Task: estimate the r²SCAN result for Au-197 Moessbauer spectrometry of Sr3Pt2Au2Ge4 in Immm.
Answer: quadrupole splitting (Au) 3.87 mm/s, field gradient Vzz (Au) 35.9 ×10²¹ V/m² and field gradient's asymmetry (Au) 0.31

Task: estimate the r²SCAN result for Ir-193 Moessbauer spectrometry of Y3RhIr2Zn2In in Amm2.
Answer: quadrupole splitting (Ir) 3.69 mm/s, field gradient Vzz (Ir) 23.9 ×10²¹ V/m² and field gradient's asymmetry (Ir) 0.03